r2SCAN+SOC predicts that a neutral Mo vacancy defect in TaW2Mo [Imm2] (36-atom supercell, elemental reference states) (remark: doubtful: it includes the strain energy of another functional's geometry) has a formation energy E_f of 4.4 eV. optB88-vdW gives neutral interstitial Cu in BaLaF5 [C2/c] (28-atom supercell, elemental reference states) (remark: doubtful: it includes the strain energy of another functional's geometry) a formation energy E_f of 4.3 eV. r2SCAN+D3(BJ)+SOC predicts that a neutral Au vacancy defect in Mg3Y3Au2Cu [P31m] (27-atom supercell, elemental reference states) (remark: doubtful: it includes the strain energy of another functional's geometry) has a formation energy E_f of 2.9 eV. MACE-MPA-0 (machine-learned potential) gives a neutral In vacancy defect (site 3 of 4) in In4GaAl2As7 [R3m] (42-atom supercell, elemental reference states) a formation energy E_f of 2.0 eV. hybrid DFT (HSE06) predicts that a neutral Te vacancy defect (next to 3 Cd and 1 Mg) in MgCd2HgTe4 [Pm] (32-atom supercell, elemental reference states) has a formation energy E_f of 3.2 eV. MACE-MPA-0 (machine-learned potential) gives a neutral Ta vacancy defect (17-fold site) in Ta5BGe3 [P6_3/mcm] (36-atom supercell, elemental reference states) a formation energy E_f of 2.4 eV. DFT-PBEsol gives a neutral Li vacancy defect in LiMgFeO3 [C2] (36-atom supercell, elemental reference states) a formation energy E_f of 3.1 eV. MACE-MPA-0 (machine-learned potential) predicts that neutral interstitial vanadium in RbVP2S7 [C2] (33-atom supercell, elemental reference states) (remark: doubtful: a label or description may not fit the structure that was computed) has a formation energy E_f of -0.3 eV. optB88-vdW gives neutral interstitial O in Ag5Pb2O6 [P-31m] (39-atom supercell, elemental reference states) (remark: doubtful: it includes the strain energy of another functional's geometry) a formation energy E_f of 1.2 eV. N12 gives a neutral S vacancy defect (site 1 of 4) in TiSn3S4Se4 [Pm] (24-atom supercell, elemental reference states) (remark: doubtful: it includes the strain energy of another functional's geometry) a formation energy E_f of 1.1 eV. PET-OMat-S (machine-learned potential) predicts that a neutral Be interstitial in SrBeSbH [P3m1] (72-atom cell, from the pure elements) has a formation energy E_f of 2.3 eV. N12 predicts that a neutral Sc vacancy defect (site 1 of 2) in Sc2GeSe4 [R3m] (28-atom supercell, elemental reference states) (remark: doubtful: it includes the strain energy of another functional's geometry) has a formation energy E_f of 5.1 eV.